compound; case; functional; remark; energy relative to the polar Pca21 phase [meV per formula unit]
t-Hf0.5Zr0.5O2:B (P42/nmc) with 6.25% B on the cation sublattice and 1.56% charge-compensating V_O on the O sublattice; fully relaxed, single Hf15Zr15B2O63 SQS; DFT (LDA); "the same calculation in r2SCAN+rVV10 missed its lab check; the tetragonal cell is distorted, and is tetragonal only on average"; -14.9
HfO2:La,Al (antipolar Pbca, La = 3.12% of cations, Al = 3.12% of cations, compensating V_O = 1.56% of O sites); fully relaxed, single Hf30LaAlO63 SQS; HSE06 on r2SCAN+rVV10 geometries; not checked against measurements; -15.2
La,Gd-codoped t-HfO2 (P42/nmc) with 3.12% La and 3.12% Gd on the cation sublattice and 1.56% of O sites vacant for charge compensation; fully relaxed, single Hf30LaGdO63 SQS; DFT (LDA); "the same calculation in r2SCAN+rVV10 missed its lab check; the tetragonal cell is distorted, and is tetragonal only on average"; 13.3
non-polar orthorhombic HfO2 (space group Pbcn) co-doped with 12.5 cat.% Y and 12.5 cat.% Nb; fully relaxed, single Hf24Y4Nb4O64 SQS; DFT-PBEsol; not checked against measurements; 48.9
tetragonal P42/nmc phase of ZrO2 in which silicon replaces 12.5% of the cations and fills consecutive cation planes normal to the polar phase's a axis one at a time; fully relaxed Zr28Si4O64 supercell; DFT-PBEsol; "the same calculation in r2SCAN+rVV10 missed its lab check; the tetragonal cell is distorted, and is tetragonal only on average"; -39.3
dual cation-doped m-Hf0.5Zr0.5O2 (P21/c) with Al on 6.25% and Y on 6.25% of cation sites and charge-compensating vacancies on 3.12% of O sites; fully relaxed, single Hf14Zr14Al2Y2O62 SQS; HSE06 on r2SCAN+rVV10 geometries; not checked against measurements; -61.2
P21/c monoclinic phase of Hf0.5Zr0.5O2 with Ca dopants at 9.38% of cation sites and charge-neutralizing O vacancies at 4.69% of sites; fully relaxed, single Zr15Hf14Ca3O61 SQS; DFT-r2SCAN; "not checked against measurements; a more distorted form of the stress-free polar phase is lower"; -54.3
Y,Sc-codoped t-ZrO2 (P42/nmc) with 6.25% Y and 6.25% Sc on the cation sublattice and 3.12% of O sites vacant for charge compensation; fully relaxed, single Zr28Y2Sc2O62 SQS; r2SCAN+rVV10; "this method missed its lab check; a more distorted form of the stress-free polar phase is lower"; -23.3